formula	symmetry	system	functional	remark	result
IrP$_{2}$	P2$_{1}$/c	-	LDA	-	enthalpy of formation -0.81 eV per atom
(110)-oriented AgAu$_{4}$ surface	C2/m	6.9 Å film	PBEsol	-	surface energy per unit area 1.30 J/m^2
NbWSi3C5	P3m1	neutral Nb vacancy, 40-atom cell, from the pure elements	r2SCAN	-	formation energy 3.58 eV
(010)-oriented Ga$_{2}$InAsSb$_{2}$ surface	Cm	8.6 Å film	LDA	-	E$_{vac}$ − E$_{VBM}$ 4.76 eV
ordered In$_{0.5}$Al$_{0.5}$Se	Pmn2$_{1}$	-	GW (G0W0 from PBE)	-	computed E$_{gap}$ 1.62 eV
Al$_{2}$Ga$_{2}$In$_{3}$Sb$_{7}$	Cm	neutral In monovacancy (site 2 of 3), 42-atom cell	r2SCAN	-	mean outward NN displacement Δr around the defect -0.398 angstrom; maximum host-atom displacement 0.473 angstrom
TiNbNi2Zn2	P-3m1	-	N12	doubtful: it includes the strain energy of another functional's geometry	enthalpy of formation -0.28 eV per atom
CrSeBr	P3m1	sheet, 2 layers	rVV10	doubtful	E$_{vac}$ − E$_{VBM}$ 5.28 eV
Sc2ZrAl6	P6/mmm	-	LDA	-	density of states within about 0.4 eV of the Fermi energy 0.385 states/eV per atom
ordered CrGaSe$_{1.5}$S$_{1.5}$	Cm	-	r2SCAN	-	net magnetic moment μ 0.60 Bohr magnetons per atom
LaPdTl	P31m	Pb substituting for Tl, 1 in 9	r2SCAN	-	cell parameter a 7.959 angstrom; c 4.047 angstrom; average distance from the dopant site to its 12 nearest neighbors 3.294 angstrom; ΔV$_{atom}$/V$_{atom}$ 0.200 %
ZnPd$_{6}$La$_{2}$	P$\bar{3}$m1	neutral La monovacancy, 27-atom cell, from the pure elements	HSE06	doubtful: it includes the strain energy of another functional's geometry	formation energy 5.37 eV
AuCu$_{2}$La	Cmcm	-	HSE06	-	computed E$_{gap}$ 0.00 eV
(010)-oriented FeSr$_{2}$O$_{3}$ surface	Immm	7.6 Å film	HSE06	doubtful: the run may have ended in a false, metastable or unconverged electronic or spin state	net magnetic moment μ 0.61 Bohr magnetons per atom
La6AlTe2	P-62m	(10-10) surface, 7.5 Å film	PET-MAD-S 1.6 (machine-learned potential)	-	surface energy per unit area 0.62 J/m^2
AcYTl2Se4	P2/m	Hg substituting for Tl (site 1 of 2), 1 in 8	PBEsol	doubtful: the moment doesn't fit the electron count, so bands are partly filled on this k-mesh	total magnetic moment per cell 0.659 μ_B; highest spin magnetic moment among all atomic sites 0.209 μ_B
In$_{3}$Te$_{4}$	R$\bar{3}$m	Bi dopant on an In site (site 1 of 2), 1 in 12	TM	doubtful: it includes the strain energy of another functional's geometry	ΔE$_{sub}$ 0.46 eV
Al$_{6}$Mn	Cmcm	Sb dopant on an Al site (site 1 of 3), 1 in 24	r²SCAN+rVV10	-	ΔE$_{sub}$ 1.04 eV
ordered Ba$_{0.5}$Sr$_{0.25}$Ca$_{0.25}$	P4mm	neutral native Ba interstitial, 32-atom cell	r²SCAN+SOC	-	density of states within about 0.4 eV of the Fermi energy 1.325 states/eV per atom
Ru$_{2}$BaGe$_{2}$	Fddd	-	AM05	-	density of states within about 0.2 eV of the Fermi energy 0.296 states/eV per atom
Ru$_{6}$TiSi$_{5}$	Cmmm	-	PET-OMat-S (machine-learned potential)	-	wavenumber of the lowest-lying optical phonon at the Brillouin zone centre (negative if imaginary) 77.21 cm-1
Co$_{2}$PtCuO$_{4}$	P2/m	-	OFR2	-	density of states within about 0.4 eV of the Fermi energy 0.325 states/eV per atom
Sc4Ru3Fe	I4/mmm	-	MACE-MPA-0 (machine-learned potential)	-	C44 40.75 GPa; Poisson's ratio (Hill) 0.325; longitudinal sound speed in the polycrystalline material 5.421 km s⁻¹; isotropic aggregate V$_{S}$ 2.758 km s⁻¹; Debye temperature from elastic constants 361.6 K
SrAu2AgZn2	P-3m1	(10-10) surface, 7.7 Å film	r2SCAN	-	surface energy per unit area 1.03 J/m^2